Relaxed structures from a DFT study of interstitial H near the interface of amorphous Al2O3 on SnO(001)

They can include metastable forms and reference structures, such as a clean host or a free molecule. Learned potentials proposed many of the starting structures, and made any amorphous part.

A periodic cell (Al50HO123Sn48, charge +1), relaxed in r2SCAN+rVV10:
222
Lattice="10.7281 0 0 0 10.7281 0 0 0 28.4067" pbc="T T T"
Sn 7.097 1.946 1.694
Sn 1.759 2.004 1.732
Sn 4.539 4.594 1.689
Sn 9.955 4.71 1.664
Sn 7.16 7.354 1.668
Sn 9.708 10.101 1.681
Sn 1.834 7.412 1.85
Sn 4.305 9.969 1.885
O 8.554 3.349 2.725
O 5.923 5.93 2.83
O 3.236 5.994 2.824
O 8.606 6.037 2.807
O 0.359 8.777 2.819
O 5.667 0.564 2.864
O 0.313 0.717 2.857
O 5.868 3.245 2.949
O 3.191 3.308 2.915
O 0.496 3.401 2.948
O 0.572 6.092 2.922
O 5.723 8.607 2.859
O 8.414 8.722 2.892
O 2.976 0.632 2.987
O 8.337 0.688 2.968
O 3.04 8.653 3.158
Sn 9.778 2.046 4.006
Sn 7.258 4.641 3.96
Sn 1.87 4.673 4.043
Sn 9.822 7.391 3.995
Sn 7.065 10.01 4.038
Sn 4.448 1.961 4.069
Sn 4.529 7.244 4.061
Sn 1.614 10.078 4.095
Sn 1.778 1.901 6.54
Sn 7.137 1.894 6.532
Sn 4.567 4.547 6.537
Sn 9.932 4.603 6.524
Sn 1.831 7.266 6.537
Sn 7.195 7.263 6.531
Sn 4.394 9.911 6.542
Sn 9.755 9.962 6.535
O 8.563 3.254 7.628
O 0.402 8.62 7.634
O 3.04 0.529 7.719
O 5.725 0.523 7.651
O 0.365 0.573 7.669
O 8.403 0.576 7.742
O 3.197 3.21 7.67
O 0.507 3.256 7.738
O 0.566 5.939 7.728
O 3.241 5.894 7.66
O 5.928 5.89 7.702
O 8.604 5.937 7.673
O 5.771 8.573 7.659
O 5.879 3.207 7.77
O 3.095 8.572 7.785
O 8.457 8.614 7.751
Sn 4.463 1.859 8.834
Sn 9.822 1.909 8.816
Sn 1.888 4.571 8.827
Sn 7.257 4.57 8.82
Sn 4.518 7.222 8.829
Sn 9.878 7.27 8.825
Sn 1.713 9.931 8.829
Sn 7.077 9.934 8.831
Sn 1.804 1.753 11.295
Sn 7.136 1.812 11.349
Sn 9.97 4.434 11.278
Sn 4.642 4.469 11.33
Sn 1.944 7.153 11.335
Sn 7.154 7.205 11.314
Sn 9.751 9.911 11.284
Sn 4.401 9.825 11.395
O 0.342 0.473 12.406
O 3.253 3.086 12.391
O 8.603 3.159 12.426
O 8.664 5.844 12.381
O 0.412 8.498 12.354
O 5.716 0.466 12.5
O 8.385 0.464 12.527
O 0.566 3.131 12.515
O 0.644 5.81 12.51
O 3.301 5.766 12.493
O 5.991 5.827 12.507
O 5.798 8.521 12.51
O 3.028 0.432 12.562
O 5.912 3.147 12.614
O 8.482 8.51 12.585
O 3.106 8.46 12.662
Sn 9.912 7.166 13.368
Sn 9.848 1.813 13.645
Sn 1.97 4.391 13.555
Sn 7.305 4.494 13.647
Sn 4.465 1.792 13.676
Sn 4.553 7.13 13.735
Sn 1.688 9.855 13.672
Sn 7.09 9.874 13.68
O 10.487 4.588 15.584
Al 10.425 6.554 15.869
O 1.548 6.263 16.05
O 3.115 8.815 16.416
Al 1.379 4.527 16.45
O 0.134 8.209 16.665
O 8.963 6.083 16.897
Al 1.912 7.729 16.943
Al 9.544 4.407 17.07
O 2.757 3.59 17.184
H 3.747 3.762 17.203
O 8.955 0.091 17.288
O 0.559 1.99 17.25
O 8.56 3.032 17.523
Al 9.894 9.31 17.626
Al 3.877 9.831 17.567
O 3.36 0.75 17.832
Al 9.691 1.619 17.831
O 5.508 3.947 17.756
Al 2.171 2.015 17.897
O 8.325 8.574 17.944
O 0.334 4.721 17.998
O 5.659 9.437 17.96
Al 7.358 10.243 18.148
Al 6.871 2.992 18.335
Al 8.365 6.872 18.354
O 4.359 6.682 18.487
O 6.696 1.247 18.648
O 1.742 7.127 18.643
O 6.744 6.642 18.824
Al 5.531 7.925 18.943
Al 5.682 5.181 19.03
O 3.064 9.358 19.089
O 0.004 9.467 19.194
Al 0.507 5.926 19.339
O 9.643 1.319 19.544
O 9.462 6.193 19.553
O 2.195 1.948 19.704
O 7.059 4.127 19.718
Al 3.223 6.191 19.715
Al 3.004 0.267 19.882
Al 1.594 8.585 19.928
O 7.704 10.166 19.937
O 1.896 5.011 20.149
Al 6.437 0.801 20.44
Al 9.544 10.096 20.435
O 4.561 5.193 20.46
O 4.57 0.608 20.635
O 5.686 8.404 20.676
Al 2.091 3.337 20.84
O 0.539 7.289 20.758
O 2.983 7.406 21.023
Al 9.975 2.071 21.051
O 1.886 10.017 21.086
Al 9.398 6.697 21.336
O 8.932 8.488 21.27
O 6.249 2.336 21.357
Al 7.234 3.934 21.517
Al 7.222 9.026 21.522
O 0.566 3.085 21.606
O 10.038 0.441 21.799
O 3.571 3.188 21.79
O 8.836 3.205 21.778
O 7.829 5.837 21.843
Al 4.461 7.946 21.91
Al 4.644 1.822 21.955
Al 1.445 6.464 22.096
O 6.85 10.708 22.078
Al 4.328 4.864 22.251
O 10.548 5.615 22.335
O 4.964 6.517 22.747
Al 2.086 9.507 22.755
Al 10.081 3.932 22.927
O 2.595 5.305 22.873
O 3.849 9.244 22.949
O 6.014 4.345 22.98
Al 6.716 6.355 23.135
O 6.893 8.255 23.078
O 1.466 7.878 23.229
Al 10.479 0.598 23.526
O 4.388 1.101 23.535
Al 7.373 0.619 23.607
O 1.345 10.652 23.824
O 10.445 2.317 23.913
O 7.275 2.284 24.092
O 8.935 10.679 24.104
O 9.082 4.43 24.328
Al 4.655 9.99 24.358
O 3.986 3.702 24.602
Al 2.629 4.843 24.618
Al 5.853 3.369 24.657
O 7.136 6.639 24.835
O 6.4 10.411 24.809
Al 1.422 7.469 24.944
Al 6.919 8.45 24.896
Al 3.717 1.847 25.073
O 1.04 4.316 25.16
O 5.12 8.415 25.239
Al 8.37 2.992 25.411
O 2.865 6.454 25.392
O 10.645 6.74 25.454
Al 0.462 2.56 25.559
O 3.583 10.636 25.619
O 2.077 1.863 25.675
Al 10.055 5.048 25.693
Al 1.668 0.028 25.813
O 1.405 8.941 25.805
O 5.276 2.057 25.865
O 6.966 4.035 25.884
Al 9.079 10.609 25.9
O 10.673 0.613 25.955
O 8.452 8.874 26.019
Al 7.044 5.718 26.342
Al 4.299 7.22 26.287
Al 6.302 0.766 26.417
O 8.007 1.206 26.389
O 9.832 3.341 26.434
Al 9.571 7.564 26.676
O 8.75 5.985 26.853
O 5.52 6.227 26.973
O 3.403 8.259 27.415
Al 3.868 10.013 27.396
Al 1.584 8.706 27.602
O 5.513 10.52 27.571
O 2.114 10.429 27.683
O 10.665 8.162 27.883

A periodic cell (Al50HO123Sn48, net moment 1 μB), relaxed in r2SCAN+rVV10:
222
Lattice="10.7281 0 0 0 10.7281 0 0 0 28.4067" pbc="T T T"
Sn 1.784 2.021 1.73
Sn 7.116 1.961 1.687
Sn 4.55 4.617 1.688
Sn 9.973 4.73 1.659
Sn 7.162 7.373 1.664
Sn 9.724 10.112 1.674
Sn 1.839 7.432 1.861
Sn 4.316 9.987 1.888
O 8.577 3.366 2.72
O 0.334 0.736 2.842
O 5.928 5.949 2.833
O 3.243 6.016 2.827
O 8.612 6.053 2.796
O 0.363 8.796 2.829
O 5.687 0.583 2.859
O 3.212 3.33 2.92
O 5.891 3.264 2.938
O 0.521 3.418 2.94
O 0.576 6.109 2.929
O 5.729 8.625 2.864
O 8.418 8.738 2.884
O 2.996 0.657 2.996
O 8.358 0.704 2.963
O 3.042 8.674 3.166
Sn 9.8 2.063 3.999
Sn 1.883 4.691 4.047
Sn 7.272 4.658 3.956
Sn 9.821 7.408 3.996
Sn 7.08 10.029 4.036
Sn 4.472 1.984 4.07
Sn 4.536 7.266 4.069
Sn 1.625 10.103 4.099
Sn 1.806 1.942 6.532
Sn 7.165 1.916 6.524
Sn 4.58 4.586 6.528
Sn 9.944 4.63 6.516
Sn 1.829 7.307 6.528
Sn 7.193 7.286 6.522
Sn 4.407 9.952 6.533
Sn 9.767 9.989 6.528
O 0.39 0.61 7.637
O 5.75 0.554 7.637
O 8.589 3.272 7.618
O 3.241 5.941 7.635
O 5.771 8.603 7.64
O 0.402 8.654 7.633
O 3.067 0.576 7.711
O 8.428 0.593 7.738
O 5.905 3.239 7.735
O 0.535 3.293 7.721
O 3.222 3.257 7.663
O 5.927 5.922 7.699
O 0.565 5.974 7.711
O 8.604 5.956 7.653
O 8.456 8.633 7.729
O 3.095 8.619 7.761
Sn 4.491 1.9 8.827
Sn 9.851 1.937 8.81
Sn 1.899 4.616 8.818
Sn 7.269 4.594 8.812
Sn 4.514 7.265 8.82
Sn 9.876 7.298 8.82
Sn 1.725 9.975 8.824
Sn 7.089 9.956 8.827
Sn 1.833 1.81 11.278
Sn 7.191 1.825 11.322
Sn 4.655 4.547 11.281
Sn 9.979 4.479 11.252
Sn 1.921 7.249 11.313
Sn 7.15 7.243 11.319
Sn 9.768 9.946 11.304
Sn 4.401 9.899 11.412
O 3.293 3.153 12.332
O 0.374 0.528 12.377
O 8.636 3.18 12.396
O 0.617 5.884 12.436
O 3.3 5.866 12.397
O 8.652 5.867 12.36
O 0.392 8.56 12.391
O 5.765 0.519 12.47
O 8.423 0.483 12.537
O 0.593 3.185 12.455
O 5.963 3.172 12.521
O 5.982 5.857 12.503
O 5.781 8.563 12.498
O 3.048 0.526 12.57
O 8.463 8.523 12.579
O 3.085 8.549 12.65
Sn 9.902 7.184 13.373
Sn 1.994 4.48 13.534
Sn 9.896 1.875 13.634
Sn 4.52 1.962 13.635
Sn 7.305 4.517 13.634
Sn 4.528 7.17 13.72
Sn 1.705 9.938 13.695
Sn 7.089 9.914 13.68
H 4.483 3.421 14.805
O 10.478 4.567 15.619
Al 10.4 6.529 15.89
O 1.508 6.259 16.063
O 3.085 8.8 16.412
Al 1.364 4.532 16.536
O 0.102 8.201 16.666
O 8.934 6.062 16.916
O 2.583 3.482 17.036
Al 1.881 7.719 16.956
Al 9.52 4.386 17.096
O 8.877 0.05 17.306
O 0.552 1.614 17.31
O 8.621 2.972 17.57
Al 9.864 9.297 17.637
Al 3.861 9.791 17.58
O 5.796 4.038 17.673
Al 2.176 2.003 17.815
O 3.386 0.709 17.887
Al 9.684 1.526 17.879
O 8.304 8.542 17.965
O 5.643 9.407 17.977
O 0.272 4.706 18.054
Al 7.324 10.216 18.179
Al 6.952 2.978 18.375
Al 8.349 6.849 18.384
O 4.353 6.691 18.489
O 6.694 1.235 18.696
O 1.714 7.106 18.653
O 6.747 6.639 18.919
Al 5.729 5.143 19.022
Al 5.522 7.906 18.977
O 3.041 9.319 19.098
O 10.696 9.437 19.212
Al 0.484 5.913 19.369
O 9.568 1.251 19.602
O 9.444 6.189 19.592
O 2.188 1.941 19.679
Al 3.222 6.161 19.695
Al 3.002 0.277 19.822
O 7.08 4.081 19.804
Al 1.566 8.578 19.932
O 7.665 10.118 19.967
O 1.879 5.011 20.188
O 4.559 5.151 20.438
Al 6.415 0.783 20.468
Al 9.521 10.085 20.452
O 4.55 0.584 20.654
O 5.664 8.399 20.708
Al 2.081 3.307 20.809
O 0.527 7.28 20.783
O 2.976 7.359 21.036
Al 9.965 2.037 21.076
O 1.875 10.001 21.09
O 8.924 8.476 21.312
O 6.228 2.301 21.424
Al 9.397 6.688 21.368
Al 7.209 9.007 21.538
O 0.558 3.062 21.603
Al 7.23 3.891 21.576
O 10.042 0.411 21.833
O 3.545 3.17 21.805
O 8.831 3.156 21.837
O 7.845 5.811 21.9
Al 4.438 7.924 21.916
Al 4.607 1.795 21.97
Al 1.463 6.436 22.087
O 6.843 10.684 22.108
Al 4.322 4.844 22.231
O 10.56 5.592 22.359
O 4.965 6.495 22.741
Al 2.076 9.489 22.751
Al 10.09 3.91 22.938
O 2.607 5.29 22.903
O 5.998 4.325 23.016
O 3.837 9.218 22.969
O 6.888 8.239 23.103
Al 6.71 6.344 23.152
O 1.469 7.855 23.238
Al 10.483 0.58 23.545
Al 7.371 0.608 23.622
O 4.37 1.078 23.561
O 10.474 2.299 23.938
O 1.344 10.621 23.852
O 7.273 2.267 24.131
O 8.934 10.678 24.133
O 9.095 4.402 24.354
Al 4.649 9.976 24.363
Al 2.634 4.824 24.636
Al 5.846 3.352 24.681
O 3.978 3.673 24.651
O 6.397 10.396 24.83
O 7.128 6.623 24.858
Al 1.425 7.448 24.947
Al 6.916 8.436 24.91
Al 3.715 1.83 25.101
O 1.051 4.298 25.206
O 5.117 8.401 25.261
Al 8.369 2.981 25.436
O 2.868 6.437 25.415
O 10.65 6.721 25.474
Al 0.468 2.54 25.586
O 3.582 10.609 25.641
O 2.077 1.835 25.709
Al 10.067 5.026 25.713
Al 1.665 0.001 25.825
O 1.405 8.912 25.827
O 5.275 2.033 25.893
O 6.962 4.019 25.911
Al 9.078 10.595 25.923
O 10.674 0.589 25.99
O 8.453 8.857 26.039
Al 4.301 7.202 26.304
Al 6.302 0.739 26.432
O 8.005 1.183 26.428
Al 7.045 5.703 26.361
O 9.833 3.32 26.463
Al 9.574 7.547 26.689
O 8.751 5.969 26.875
O 5.524 6.216 27.002
O 3.407 8.236 27.44
Al 3.868 9.99 27.401
Al 1.584 8.681 27.618
O 5.512 10.497 27.594
O 2.116 10.403 27.706
O 10.663 8.141 27.906

A periodic cell (Al50HO123Sn48, net moment 1 μB), relaxed in r2SCAN+rVV10:
222
Lattice="10.7281 0 0 0 10.7281 0 0 0 28.4067" pbc="T T T"
Sn 7.052 2.025 1.716
Sn 4.487 4.684 1.715
Sn 9.902 4.783 1.692
Sn 7.123 7.422 1.692
Sn 9.673 10.177 1.708
Sn 1.712 2.097 1.756
Sn 1.79 7.506 1.878
Sn 4.269 10.062 1.908
O 8.5 3.415 2.744
O 5.876 6.01 2.85
O 3.187 6.096 2.837
O 8.559 6.103 2.834
O 0.326 8.858 2.844
O 5.63 0.647 2.88
O 0.274 0.8 2.868
O 3.137 3.402 2.929
O 0.525 6.173 2.918
O 5.685 8.69 2.854
O 8.379 8.788 2.9
O 2.94 0.724 2.985
O 8.303 0.75 2.964
O 5.815 3.327 2.952
O 0.445 3.482 2.964
O 3.009 8.755 3.154
Sn 9.731 2.12 4.036
Sn 7.203 4.715 3.995
Sn 9.778 7.467 4.028
Sn 4.401 2.052 4.096
Sn 1.816 4.763 4.073
Sn 4.488 7.338 4.087
Sn 7.028 10.084 4.06
Sn 1.579 10.172 4.123
Sn 7.137 1.936 6.525
Sn 1.776 1.963 6.532
Sn 4.562 4.602 6.533
Sn 9.928 4.648 6.522
Sn 1.827 7.323 6.532
Sn 7.191 7.3 6.526
Sn 4.395 9.966 6.532
Sn 9.755 10.008 6.527
O 0.364 0.629 7.65
O 5.726 0.57 7.646
O 8.558 3.29 7.616
O 3.233 5.956 7.648
O 5.77 8.618 7.641
O 0.4 8.675 7.629
O 3.04 0.591 7.699
O 8.404 0.612 7.729
O 0.504 3.31 7.732
O 3.193 3.272 7.66
O 5.875 3.254 7.745
O 5.92 5.935 7.696
O 0.558 5.992 7.711
O 8.596 5.975 7.666
O 8.454 8.652 7.729
O 3.094 8.634 7.768
Sn 4.459 1.913 8.834
Sn 9.818 1.953 8.818
Sn 1.881 4.63 8.831
Sn 7.25 4.609 8.824
Sn 4.512 7.279 8.828
Sn 9.871 7.319 8.828
Sn 1.711 9.992 8.827
Sn 7.074 9.976 8.83
Sn 1.876 1.767 11.223
Sn 10.032 4.422 11.211
Sn 4.699 4.463 11.239
Sn 1.991 7.158 11.246
Sn 7.22 7.182 11.242
Sn 9.83 9.901 11.219
Sn 7.218 1.79 11.271
Sn 4.474 9.829 11.304
O 3.323 3.099 12.337
O 8.714 5.815 12.347
O 0.466 8.506 12.328
O 0.424 0.474 12.352
O 5.795 0.454 12.442
O 8.666 3.139 12.378
O 0.69 5.824 12.446
O 3.355 5.786 12.391
O 5.857 8.51 12.433
O 3.108 0.447 12.493
O 8.464 0.441 12.476
O 0.628 3.135 12.46
O 5.981 3.134 12.523
O 6.043 5.814 12.454
O 8.537 8.479 12.534
O 3.164 8.474 12.572
Sn 9.97 7.15 13.317
Sn 2.038 4.41 13.498
Sn 4.539 1.792 13.598
Sn 9.922 1.803 13.586
Sn 7.357 4.47 13.572
Sn 4.603 7.128 13.636
Sn 1.765 9.863 13.597
Sn 7.153 9.855 13.609
O 10.559 4.554 15.603
Al 10.462 6.515 15.829
O 1.571 6.257 16.056
O 3.137 8.8 16.44
Al 1.466 4.519 16.483
O 0.144 8.19 16.666
O 8.99 6.049 16.887
Al 1.917 7.722 16.934
O 2.76 3.575 17.143
Al 9.607 4.384 17.067
O 8.942 0.076 17.303
O 0.581 1.832 17.299
H 4.782 3.761 17.303
O 8.608 3.019 17.559
Al 9.912 9.303 17.611
Al 3.889 9.83 17.572
O 5.617 3.961 17.777
O 3.392 0.744 17.891
Al 9.723 1.571 17.859
Al 2.219 2.072 17.853
O 8.345 8.559 17.936
O 0.346 4.706 18.036
O 5.678 9.43 17.963
Al 7.374 10.213 18.146
Al 8.402 6.86 18.332
Al 6.999 2.95 18.406
O 4.417 6.632 18.523
O 1.777 7.112 18.649
O 6.701 1.241 18.665
O 6.783 6.655 18.843
Al 5.546 7.934 18.953
Al 5.711 5.241 19.117
O 3.106 9.333 19.105
O 0.009 9.461 19.192
Al 0.519 5.919 19.343
O 9.596 1.296 19.577
O 9.471 6.192 19.561
O 2.214 1.961 19.699
O 7.053 4.133 19.727
Al 3.221 6.178 19.716
Al 3.021 0.285 19.837
Al 1.613 8.585 19.926
O 7.695 10.14 19.939
O 1.897 5.022 20.196
Al 9.552 10.091 20.437
Al 6.436 0.777 20.454
O 4.562 5.164 20.486
O 4.579 0.598 20.642
O 5.696 8.389 20.689
Al 2.096 3.326 20.835
O 0.552 7.292 20.758
O 3.001 7.39 21.031
Al 9.985 2.051 21.072
O 1.898 10.016 21.075
Al 9.408 6.694 21.336
O 8.941 8.481 21.28
O 6.252 2.331 21.352
Al 7.233 9.016 21.529
O 0.571 3.077 21.61
Al 7.238 3.921 21.553
O 10.055 0.422 21.815
O 3.568 3.179 21.809
O 8.842 3.197 21.78
O 7.829 5.824 21.846
Al 4.467 7.938 21.922
Al 4.641 1.812 21.959
Al 1.458 6.453 22.09
O 6.865 10.7 22.084
Al 4.321 4.848 22.283
O 10.554 5.611 22.334
Al 2.095 9.503 22.744
O 4.972 6.505 22.754
Al 10.094 3.926 22.928
O 2.6 5.302 22.896
O 6.018 4.331 22.991
O 3.857 9.24 22.955
Al 6.723 6.351 23.142
O 6.9 8.246 23.082
O 1.478 7.872 23.227
Al 10.491 0.583 23.549
O 4.398 1.097 23.542
Al 7.378 0.606 23.619
O 1.363 10.642 23.826
O 10.451 2.308 23.913
O 7.279 2.275 24.09
O 8.939 10.665 24.109
O 9.089 4.421 24.324
Al 4.654 9.977 24.375
O 3.993 3.699 24.61
Al 2.633 4.84 24.639
Al 5.856 3.356 24.669
O 7.143 6.63 24.838
O 6.402 10.4 24.813
Al 1.426 7.467 24.946
Al 6.92 8.441 24.904
Al 3.724 1.831 25.085
O 1.042 4.308 25.166
O 5.121 8.4 25.237
Al 8.376 2.981 25.411
O 2.865 6.45 25.408
O 10.646 6.734 25.445
Al 0.468 2.552 25.561
O 3.594 10.637 25.636
O 2.082 1.858 25.677
Al 10.056 5.041 25.695
Al 1.681 0.015 25.828
O 1.421 8.932 25.815
O 10.679 0.602 25.934
O 5.285 2.049 25.873
O 6.975 4.025 25.884
Al 9.085 10.594 25.908
O 8.447 8.863 26.015
Al 7.047 5.707 26.348
Al 4.298 7.222 26.304
Al 6.31 0.756 26.428
O 8.014 1.198 26.382
O 9.835 3.331 26.431
Al 9.569 7.556 26.672
O 8.755 5.973 26.845
O 5.52 6.214 26.963
O 3.412 8.262 27.432
Al 3.872 10.018 27.449
Al 1.582 8.701 27.629
O 5.532 10.492 27.565
O 2.108 10.431 27.683
O 10.652 8.174 27.865

A periodic cell (Al50HO123Sn48, net moment 1 μB), relaxed in r2SCAN+rVV10:
222
Lattice="10.7281 0 0 0 10.7281 0 0 0 28.4067" pbc="T T T"
Sn 7.031 1.991 1.735
Sn 4.47 4.646 1.732
Sn 9.879 4.745 1.709
Sn 7.11 7.387 1.711
Sn 9.655 10.141 1.724
Sn 1.688 2.057 1.77
Sn 1.779 7.465 1.882
Sn 4.258 10.023 1.916
O 8.476 3.382 2.768
O 5.611 0.612 2.901
O 0.254 0.762 2.89
O 3.113 3.361 2.942
O 5.86 5.975 2.865
O 0.51 6.135 2.928
O 3.172 6.053 2.856
O 8.543 6.069 2.857
O 5.675 8.655 2.875
O 0.316 8.818 2.851
O 8.368 8.755 2.922
O 2.92 0.682 2.994
O 8.283 0.716 2.983
O 5.791 3.292 2.975
O 0.42 3.444 2.982
O 2.998 8.714 3.164
Sn 7.183 4.681 4.015
Sn 9.768 7.431 4.041
Sn 4.377 2.011 4.111
Sn 9.71 2.084 4.055
Sn 1.796 4.725 4.086
Sn 4.471 7.301 4.102
Sn 7.011 10.049 4.079
Sn 1.565 10.129 4.133
Sn 7.106 1.905 6.55
Sn 9.902 4.614 6.546
Sn 9.732 9.974 6.55
Sn 1.748 1.92 6.556
Sn 4.536 4.562 6.559
Sn 1.806 7.28 6.557
Sn 7.17 7.269 6.55
Sn 4.37 9.925 6.558
O 8.528 3.262 7.642
O 0.38 8.636 7.649
O 3.011 0.546 7.724
O 5.698 0.535 7.67
O 0.337 0.59 7.681
O 3.164 3.227 7.683
O 3.211 5.911 7.679
O 5.897 5.9 7.716
O 8.573 5.945 7.693
O 0.535 5.954 7.74
O 5.749 8.583 7.67
O 8.376 0.583 7.75
O 5.845 3.219 7.779
O 0.474 3.271 7.755
O 3.073 8.589 7.796
O 8.433 8.624 7.756
Sn 9.788 1.92 8.842
Sn 7.223 4.578 8.849
Sn 4.429 1.873 8.86
Sn 1.854 4.586 8.859
Sn 4.491 7.238 8.855
Sn 9.849 7.286 8.852
Sn 1.687 9.95 8.851
Sn 7.05 9.945 8.854
Sn 10.002 4.391 11.241
Sn 9.8 9.876 11.227
Sn 1.846 1.722 11.252
Sn 7.18 1.768 11.301
Sn 4.671 4.418 11.291
Sn 1.974 7.104 11.285
Sn 7.189 7.15 11.261
Sn 4.449 9.783 11.332
O 0.447 8.466 12.321
O 0.388 0.439 12.379
O 3.283 3.048 12.393
O 8.636 3.118 12.405
O 8.691 5.8 12.363
O 3.077 0.392 12.517
O 5.763 0.418 12.468
O 8.432 0.424 12.493
O 0.599 3.099 12.495
O 3.326 5.719 12.467
O 0.674 5.779 12.502
O 6.016 5.782 12.481
O 5.836 8.475 12.467
O 8.515 8.469 12.538
O 5.946 3.097 12.58
O 3.144 8.417 12.607
Sn 9.94 7.136 13.327
Sn 1.999 4.356 13.527
Sn 4.509 1.736 13.64
Sn 9.882 1.766 13.61
Sn 7.333 4.447 13.614
Sn 1.733 9.815 13.616
Sn 7.133 9.826 13.632
Sn 4.589 7.093 13.683
O 10.496 4.58 15.567
Al 10.432 6.549 15.834
O 1.555 6.262 16.033
Al 1.402 4.521 16.395
O 3.127 8.809 16.429
O 0.141 8.202 16.659
O 8.98 6.075 16.889
Al 1.916 7.724 16.924
Al 9.568 4.4 17.054
O 2.767 3.581 17.173
H 3.755 3.749 17.177
O 8.964 0.086 17.293
O 0.573 1.962 17.258
O 8.582 3.03 17.53
Al 9.907 9.305 17.616
Al 3.893 9.823 17.57
Al 9.704 1.612 17.832
O 5.529 3.944 17.756
O 3.371 0.74 17.857
Al 2.183 2.013 17.896
O 8.34 8.568 17.948
O 0.361 4.709 17.978
O 5.676 9.434 17.962
Al 7.373 10.237 18.145
Al 6.892 2.991 18.332
Al 8.384 6.863 18.343
O 4.383 6.673 18.488
O 1.761 7.122 18.634
O 6.712 1.246 18.65
O 6.765 6.637 18.828
Al 5.55 7.92 18.94
Al 5.698 5.178 19.027
O 3.094 9.345 19.099
O 0.02 9.465 19.186
Al 0.527 5.914 19.315
O 9.655 1.309 19.548
O 9.483 6.184 19.545
O 2.209 1.95 19.705
O 7.074 4.122 19.72
Al 3.238 6.189 19.708
Al 3.023 0.265 19.87
Al 1.61 8.581 19.919
O 7.717 10.163 19.936
O 1.911 5.009 20.145
Al 6.451 0.799 20.438
Al 9.562 10.097 20.428
O 4.574 5.187 20.458
O 4.585 0.606 20.636
O 0.556 7.285 20.75
O 5.703 8.4 20.675
Al 2.106 3.337 20.838
O 2.999 7.399 21.022
Al 9.991 2.064 21.053
O 1.898 10.014 21.079
Al 9.419 6.694 21.324
O 8.949 8.484 21.264
O 6.262 2.333 21.359
Al 7.249 3.93 21.516
Al 7.24 9.024 21.517
O 0.58 3.084 21.603
O 10.055 0.435 21.801
O 3.584 3.185 21.791
O 8.851 3.2 21.776
O 7.848 5.833 21.839
Al 4.476 7.946 21.906
Al 4.656 1.818 21.955
Al 1.461 6.462 22.088
O 6.865 10.705 22.075
Al 4.342 4.862 22.247
O 10.565 5.612 22.331
O 4.98 6.516 22.741
Al 2.099 9.504 22.748
Al 10.096 3.93 22.923
O 2.611 5.303 22.871
O 3.862 9.243 22.946
O 6.028 4.343 22.977
Al 6.733 6.353 23.129
O 6.91 8.252 23.073
O 1.48 7.875 23.225
Al 10.493 0.592 23.532
O 4.398 1.099 23.535
Al 7.382 0.614 23.607
O 1.362 10.647 23.821
O 10.461 2.314 23.907
O 7.285 2.28 24.088
O 8.945 10.675 24.101
O 9.094 4.426 24.321
Al 4.661 9.984 24.365
O 3.998 3.699 24.603
Al 2.642 4.842 24.617
Al 5.863 3.365 24.656
O 7.147 6.635 24.829
O 6.408 10.406 24.806
Al 1.432 7.469 24.943
Al 6.927 8.446 24.891
Al 3.73 1.839 25.078
O 1.051 4.314 25.153
O 5.127 8.407 25.231
Al 8.38 2.987 25.408
O 2.874 6.453 25.392
O 10.653 6.738 25.443
Al 0.475 2.558 25.554
O 3.597 10.638 25.627
O 2.088 1.862 25.673
Al 10.063 5.046 25.688
Al 1.684 0.022 25.821
O 1.424 8.937 25.807
O 10.684 0.608 25.938
O 5.291 2.054 25.864
O 6.978 4.032 25.878
Al 9.09 10.602 25.9
O 8.455 8.87 26.008
Al 7.052 5.714 26.338
Al 4.304 7.224 26.293
Al 6.313 0.76 26.421
O 8.019 1.202 26.382
O 9.843 3.338 26.425
Al 9.575 7.562 26.667
O 8.759 5.98 26.84
O 5.526 6.22 26.958
O 3.413 8.261 27.423
Al 3.877 10.017 27.432
Al 1.588 8.705 27.618
O 5.531 10.503 27.563
O 2.116 10.431 27.679
O 10.661 8.175 27.863
